DFT results

PBE+rVV10L predicts that an ultrathin sheet of WReSe<sub>4</sub> (Cm) (3 layers) has a vacuum work function of 4.21 eV.

DFT-PBE gives the (010) surface of Ru2PAs (Pmc21) (19.5 Å film) a vacuum work function of 4.18 eV.